Calculated properties

When orthorhombic Pt2TiO6 in Pbcn is calculated with r2SCAN+U, the mean linear CTE at 300 K (r2SCAN+U, full QHA) is 4.2 10⁻⁶/K, the absolute ratio of negative- to positive-Grüneisen mode contributions to thermal expansion at 300 K, calculated with r²SCAN+U is 0.00 % and the ratio of lattice thermal conductivity to linear thermal expansion coefficient at 300 K (r2SCAN+U) is 6.72 MW/m.